Computed values

## monoclinic Ga2O3, germanium substitutional on gallium complexed with a calcium substitutional on gallium, charge 0, on the Ga site with 6 O at 1.94 to 2.07 Å and the Ga site with 4 O at 1.84 to 1.87 Å, atom: Ge with 4 O at 1.73 to 1.78 Å, part of the defect
r²SCAN ΔSCF results
remark: such values missed their lab check
ΔE_B(Ge 2p) relative to Ge_Ga (q = +1): -0.42 eV
Ge 2p BE shift due to initial-state effects, relative to the Ge-on-Ga defect at q = +1: -0.44 eV
final-state component of the Ge 2p CLS (vs. Ge_Ga with q = +1): 0.02 eV

## Sn at the Ir Σ3 (112)[1-10] symmetric tilt GB (fcc), 1 solute atom per 0.72 nm²
GGA-PBEsol results
remark: the same calculation in r2SCAN missed its lab check
segregation energy at the preferred site with respect to the substitutional position in bulk Ir (negative = exothermic): -0.63 eV

## 4H-SiC, interstitial fluorine complexed with a boron substitutional on carbon, 4H polytype, charge +4, Cs symmetry, atom: the defect's F, with 2 Si as neighbours
r²SCAN results
Si-F-Si angle: 141 deg

## fluorinated bixbyite In2O3(111) surface (3.4 bridging F/nm²), Mo atom (in F5Mo; bonded to 5 F, and to O of the surface) of reacted MoF6 (split into F5MoO (with O from the slab, on In) and F (on In)), at a coverage of 0.56/nm²
PBEsol ΔSCF on r²SCAN+rVV10 geometries results
remark: its lab check passed, but had no case like this; its calibration, in a metal, may not carry over; other products may be lower; less sure, as electrons probably drifted into a level that the hole pulls down; functionals disagree widely; less sure for a transition metal in a compound
Mo 3d5/2 BE (vs. E_vac of the adsorbate-free surface, one-point calibration to experiment): 238.80 eV

## the gas-phase insertion MoCp2Cl2 + SiCl2 → Mo(SiCl3)Cp2Cl
ωB97X-D3(BJ) results
first reactant's reacting Mo–Cl bond length: 2.44 angstrom
Mayer bond order of the reacting Mo-Cl bond in the first reactant: 0.91
first reactant's Hirshfeld charge on molybdenum: 0.50 e

## monoclinic ZrO2 (P21/c), Cd on Zr's site, net spin 2 μB at charge +2 and 1 μB at charge +1
r²SCAN results
remark: the same atoms are lower as another defect; one charge would lose its carrier to a band; depends on the cell's size; the host also self-traps holes; such energies were too low in their lab check
vertical hole photoionization energy of the defect in charge state +2: 0.18 eV

## amorphous indium-gallium oxide (1:2 In:Ga), O atom (bonded to 1 In and 3 Ga; to 1 In and 2 Ga without the defect; 3.99 Å from the defect) at an O vacancy (charge +2; the missing O was bonded to 1 In and 2 Ga; nearest metals Ga at 2.1 Å, Ga at 2.2 Å, In at 2.9 Å, In at 3.3 Å and Ga at 3.4 Å)
r²SCAN results
remark: not checked against measurements; a learned potential made the glass; without the cell's charged background, about 0.2 eV higher per unit of positive charge; with the core hole its sign may differ
ΔE_B(O 1s, initial state) with respect to the pristine-film O average: 0.42 eV
initial-state contribution to the O 1s binding energy shift, referenced to the same atom with no defect present: 0.31 eV

## cubic Y2O3 (Ia-3), Hf on Y's site next to interstitial H, charge 0, C1 symmetry
r²SCAN results
average distance between the defect H atom and 4 neighboring Y atoms: 2.315 angstrom
total magnetic moment (spin contribution): 0 μB

## bare In0.5Ga0.5As(110), etch step *AsH + HF(g) → F (on 1 Ga) + *AsH-H (HF splitting its H-F bond; once the site has reacted with 1 HF), 1.46 nm² cell
r²SCAN+rVV10 results
remark: the alloy is an ordered stand-in
final-state length of the newly formed As–H bond: 1.50 angstrom

## one HCl molecule on freestanding 1H-MoS2 monolayer with a Mo-centred vacancy complex that removes all six bonded S, in the van der Waals well
r²SCAN+rVV10 results
remark: the molecule can also react with the sheet
displacement of the most displaced sheet atom: 0.01 angstrom
net spin magnetisation: 6 μB

## aqueous-phase F⁻ attack that cleaves the Si–N bond of the SiN_x model cluster Si(OH)3-NHSiH3, 2 additional explicit H₂O, etchant at 1 mol L⁻¹, associative reaction path
PBE0-D3(BJ)/SMD//B3LYP-D4 results
remark: this method missed its lab check
free energy of the pre-reaction complex with respect to the isolated reactants at 25 °C: -3.8 kJ/mol
ΔG of TS1 for Si-F bond formation at 25 °C with respect to the separate reactants: 20.9 kJ/mol
relative Gibbs energy of intermediate 1 (adduct, 25 °C, separated reactants = 0): 16.1 kJ/mol
Gibbs energy ΔG of transition state 2 (transfer of hydrogen) relative to the infinitely separated reactants at 25 °C: 46.4 kJ/mol
ΔG(separated reactants → adduct Int2) at 25 °C: 50.2 kJ/mol
G_rel of the 3rd intermediate (adduct, T = 25 °C, zero at isolated reactants): 38.3 kJ/mol

## wurtzite BeO (#186), gold substitutional on beryllium
r²SCAN results
Q_Bader(Au), q = +2: 1.32 e
Q_Bader(Au), q = +1: 1.11 e
Q_Bader(Au), q = 0: 0.78 e
Q_Bader(Au), q = -1: 0.37 e
Q_Bader(Au), q = -3: -0.83 e

## interstitial H in amorphous In-Sn-Zn oxide (In:Sn:Zn = 1:1:1), 150-atom sample no. 3, Fermi level at the conduction band minimum, against ½H2
HSE06 (relaxed in HSE06) results
remark: a learned potential made the glass; not checked against measurements; includes a lasting rearrangement of the glass
lowest formation energy over all sites for a hydroxyl next to two trapped electrons at charge -1: -0.50 eV

## reaction Al(hfac)(CH3)2* → Al(hfac)(CH3)* + CH3* on Rh(111), hfac: hexafluoroacetylacetonate
RPBE//rev-vdW-DF2 results
E_TS − E(gas-phase reactant): 0.35 eV

## zinc-blende GaP (F-43m), vacancy of P next to interstitial H, charge -1, Cs symmetry
HSE06 at r²SCAN's lattice results
H–Ga bond length at the defect (64-site supercell, single k-point): 1.583 angstrom

## amorphous gallium-zinc oxide (1:2 Ga:Zn), O atom (bonded to 1 Ga and 2 Zn; 3.18 Å from the defect) at an O vacancy with one H 2.1 Å away (charge +1; as H on metal; the missing O was bonded to 3 Ga; the metals nearest to the vacant site are Ga at 1.9 Å, Ga at 2.2 Å, Ga at 2.4 Å, Zn at 2.6 Å and Zn at 2.7 Å)
LAK on r²SCAN geometries results
remark: such values missed their lab check; a learned potential made the glass
electric quadrupole coupling constant C_Q of the O-17 nucleus: 4.32 MHz